{"formula": "KScNb₂O₆", "sg": "P4/mmm", "xc": "PBE", "density [g/cm³]": 4.737, "mean distance to the nearest neighbour [Å]": 2.147, "lattice constant a [Å]": 4.018, "lattice constant c [Å]": 7.942, "mean distance from the Sc site to its 12 nearest neighbours [Å]": 2.738}
{"formula": "cubic SrTiO₃", "sg": "Pm-3m", "case": "+0.8% strain applied along the [111] axis", "xc": "rigid-ion Morse (force field)", "energy relative to the unstrained cell [meV/atom]": 0.722, "uniaxial stress, positive in tension [GPa]": 2.393}
{"formula": "HfN", "sg": "Fm-3m", "case": "in the unit cell of TiN", "xc": "PBE", "density of states within about 0.2 eV of the Fermi level [states/eV per atom]": 0.251, "mean Fermi velocity [10⁵ m/s]": 12.45, "shear modulus (Hill average) [GPa]": 258.2, "Young's modulus (Hill average) [GPa]": 670.6, "elastic constant C11 [GPa]": 1250, "elastic constant C12 [GPa]": 208.2, "lab value": "unstrained HfN (cubic, Fm-3m): shear modulus 202 GPa; unstrained HfN (rock salt, Fm-3m): Young's modulus 411 GPa"}
{"formula": "CdZn₂S₃", "sg": "Imm2", "case": "+1% (100) biaxial strain", "xc": "PBE", "longest distance from S to its first shell of neighbours [Å]": 2.577, "strain normal to the (100) plane [%]": -0.768}